## COS adsorbed on hydroxylated monoclinic HfO2(-111), with 2.3 terminal OH and 2.3 bridging OH per nm², coverage 0.76 per nm², intact
HSE06-D3//r²SCAN+rVV10 results
remark: not checked against measurements; at best metastable, as a reacted form is lower in r2SCAN+rVV10
adsorption energy, negative when adsorption is favourable: -0.89 eV